Simulation summary

1. ZrTiSe4 (space group P-3m1): PBE+D3(BJ) DOS near E$_F$ (about ±0.4 eV) 0.270 states/eV per atom, VRH shear modulus G 27.90 GPa, Young's modulus (Voigt–Reuss–Hill average) 67.47 GPa, c$_{11}$ 108.4 GPa, c$_{12}$ 22.02 GPa, c$_{13}$ 13.21 GPa
2. ordered WS$_{0.5}$Se$_{1.5}$ (space group P$\bar{3}$m1): HSE06 calculated bandgap energy 1.09 eV
3. ordered Sn$_{0.25}$Si$_{0.75}$ (space group Pmn2$_1$): GGA-PBE calculated bandgap energy 0.23 eV
4. Ag$_4$CoCuSn$_2$ (space group Pm), (2,2) superlattice: LDA DOS near E$_F$ (about ±0.4 eV) 0.549 states/eV per atom, spin polarisation near the Fermi level -39.52 %, largest on-site spin moment 1.189 μ_B